DFT results

* IrLiS₂ [P-3m1, no. 164]: HSE06 calculated band gap 2.19 eV